Calculated properties

At the r2SCAN level, a Ga atom (neighbours O at 1.76, 1.86, 1.90 and 2.13 Å; nearest metal Zn at 2.76 Å; 2.57 Å from the defect) at an O vacancy (charge +2; the missing O was bonded to 1 In and 2 Ga; nearest metals In at 2.1 Å, Ga at 2.6 Å, Ga at 2.6 Å, In at 3.3 Å and Zn at 3.4 Å) in amorphous InGaZnO4 of low density (5.53 g/cm³) (remark: such values missed their lab check; a learned potential made the glass) shows a quadrupole coupling C_Q of ⁷¹Ga of 42.5 MHz and a field-gradient asymmetry η of 0.73.

According to LAK on r2SCAN geometries, a Ga atom (with a share of the trapped electrons; neighbours O at 1.89, 1.95 and 1.96 Å; nearest metal Ga at 2.42 Å; 3.6 Å from the defect) at interstitial H (charge -1; as a hydroxyl; nearest metals Ga at 2.6 Å, Ga at 2.6 Å, Ga at 2.8 Å, Ga at 2.9 Å and Ga at 3.1 Å) in Ga2O3 in the amorphous phase (remark: such values missed their lab check; a learned potential made the glass; metals trap two of the electrons, and in HSE06 such forms are almost never as stable as charge +1; includes a lasting rearrangement of the glass) has a quadrupole coupling C_Q of ⁷¹Ga of -27.9 MHz and a field-gradient asymmetry η of 0.35.